First-principles data

- BaNiCuSi (space group P-3m1): r²SCAN barium 5d density of states at the Fermi energy per eV per barium atom 0.42, nickel 3d density of states at the Fermi energy per eV per nickel atom 0.53, copper 3d density of states at the Fermi energy per eV per copper atom 0.063, silicon 3p density of states at the Fermi energy per eV per silicon atom 0.28